DFT results

Calculations on YAlSe3 (P2_1/c, #14) (temperature: 300, grain: 20) with r2SCAN yield a c-axis lattice thermal conductivity at 300 K from the Boltzmann transport equation with r2SCAN of 0.90 W/(m·K). With HSE06, we obtain for GeSi2O6 (C2/c, #15) an E_f of -2.50 eV atom⁻¹. With r2SCAN+rVV10, we obtain for Hf2AuAl3(02-21) (R-3m, #166) an E_surf of 2.05 J m⁻². With r2SCAN, we obtain for HfZrC2 (R-3m) a bulk modulus B of 238 GPa. Calculations on Ba2Te (R-3m, #166) with r2SCAN yield a magnetization M of 0.00 Bohr magnetons per atom. With r2SCAN+rVV10, we obtain for HgCd2S3 (Cmc2_1, #36) an E_f of -0.59 eV atom⁻¹. Calculations on GeSe2 (R-3m) with r2SCAN+rVV10 (remark: without scattering by electrons) yield a direction-averaged phonon thermal conductivity of the isotopically pure crystal at 300 K from the Boltzmann transport equation with r2SCAN of 5.53 W/(m·K). With r2SCAN+rVV10, we obtain for La2O2Te (lanthanum oxytelluride) (P-3m1, #164) a density of 6.49 g/cc, an energy relative to the most stable decomposition products of 115 meV/atom and a crystal binding energy relative to isolated atoms of 6.56 eV atom⁻¹. Calculations on Be2PN3 (Cmc2_1, #36) with r2SCAN+rVV10 yield an E_f of -1.23 eV atom⁻¹. With Meep, on r2SCAN, we obtain for YPd2Si (Pnma, #62) a wire-grid extinction ratio (ER) at λ = 248 nm of 26.3 dB and a WGP transmittance at 248 nm of 44 %. With r2SCAN+rVV10, we obtain for wurtzite gallium monophosphide (P6_3mc, #186) a largest eigenvalue of κ_lat (r2SCAN, phonon BTE, T = 300 K) of 114.10 W/(m·K). Calculations on SrCaSi4 (I-4m2) (spin-orbit: if heavy) with r2SCAN yield a logarithmic moment ω_log of the Eliashberg spectral function at the r2SCAN level, after any spin-orbit correction of 20.8 meV, a clean-limit λL (r2SCAN, SOC-corrected where applicable) of 60 nm, a clean-limit coherence length (r2SCAN, with any SOC correction) of 2012 nm and a r2SCAN λ⟨ω²⟩ with spin-orbit correction where applied of 272 meV².